First-principles data

Compound, Case, Theory, Remark, Result
aqueous reaction H2O + [Si(OH)(BH3)(SiH3)2]⁻ → [Si(OH)2(BH3)(SiH3)]⁻ + SiH4, "purely implicit solvation in pure water, undissociated molecules at 1 M", ωB97M-V/C-PCM//B3LYP-D4, checked against only a few measurements, change in Gibbs energy on reaction at 25 °C -104.9 kJ/mol
the aqueous reaction B(OH)3 + H2O2 → H2O + B(OH)2(OOH), "undissociated molecules at 1 mol/L in pure water, no explicit solvent", ωB97M-V/SMD//B3LYP-D4, checked against only a few measurements, change in Gibbs energy on reaction at 25 °C 16.8 kJ/mol; E_el(products) − E_el(reactants) 6.7 kJ/mol
Si(OH)2(OSiH3)(CH2CH2CH2NH2) + H2O → Si(OH)3(CH2CH2CH2NH2) + SiH3(OH) (in water), "purely implicit solvation in pure water, undissociated molecules at 1 M", ωB97M-V/C-PCM//B3LYP-D4, checked against only a few measurements, change in Gibbs energy on reaction at 25 °C 8.6 kJ/mol
CH3C(O)OOH + Si(OH)3(SnH3) → CH3COOH + Si(OH)3(OSnH3) (in water), "purely implicit solvation in pure water, undissociated molecules at 1 M", DLPNO-CCSD(T)/CBS//B3LYP-D4 plus ωB97M-V/SMD solvation, checked against only a few measurements, change in Gibbs energy on reaction at 25 °C -483.3 kJ/mol
H2O2 + SiF(OH)2(OSiH3) → SiF(OH)2(OOH) + SiH3(OH) (in water), "purely implicit solvation in pure water, undissociated molecules at 1 M", DLPNO-CCSD(T)/CBS//B3LYP-D4 plus ωB97M-V/SMD solvation, checked against only a few measurements, change in Gibbs energy on reaction at 25 °C 35.1 kJ/mol
reaction producing InF(OH)(OOH)(H2O) plus In(OH)3(H2O) from In(OH)2(OInF(OH)(H2O))(H2O) and H2O2 in aqueous medium, "purely implicit solvation in pure water, undissociated molecules at 1 M", DLPNO-CCSD(T)/CBS//B3LYP-D4 plus ωB97M-V/SMD solvation, checked against only a few measurements, change in Gibbs energy on reaction at 25 °C 48.8 kJ/mol
process NH2OH + Ti(OH)3(NHTi(OH)3) → Ti(OH)3(ONH2) + Ti(OH)3(NH2) in the aqueous phase, "purely implicit solvation in pure water, undissociated molecules at 1 M", ωB97M-V/C-PCM//B3LYP-D4, checked against only a few measurements, change in Gibbs energy on reaction at 25 °C -106.1 kJ/mol
process HF + Hf(OH)3(OAl(OH)2(H2O)) → Al(OH)3(H2O) + HfF(OH)3 in the aqueous phase, "purely implicit solvation in pure water, undissociated molecules at 1 M", PBE0-D3(BJ)/SMD//B3LYP-D4, checked against only a few measurements; the continuum hydrates HF too weakly, change in Gibbs energy on reaction at 25 °C -37.2 kJ/mol